Within rev-vdW-DF2, a CH3 adsorbate on Al-terminated Al3Ta(110) bearing 9.3 C atoms nm⁻² (1.4 nm² cell) (remark: the surface itself rearranges; the layer rearranges into a lower form than its reference; the layer has a lower arrangement that the search missed; the search may have missed a lower arrangement of the layer; may include a further rebuilding of the surface) is found to have a work function change upon adsorption, ΔΦ of -0.08 eV and a wavenumber of the stiffest harmonic adsorbate mode of 2992 1/cm.

an atom of chlorine bound to the aluminum-terminated (110) face of Al3Ti already covered with 10.7 carbon atoms per square nanometer (1.4 nm² cell) was studied in rev-vdW-DF2 (remark: the surface itself rearranges; the layer rearranges into a lower form than its reference; the layer has a lower arrangement that the search missed; may include a further rebuilding of the surface), where its work function change upon adsorption, ΔΦ equals 0.02 eV and its wavenumber of the stiffest harmonic adsorbate mode equals 253 1/cm.

Al(CH3)Cl adsorbed on Al-terminated NiAl(100) was studied in rev-vdW-DF2, where its work function change upon adsorption at one adsorbate per 1.0 nm² equals 0.14 eV and its wavenumber of the stiffest harmonic adsorbate mode equals 3015 1/cm.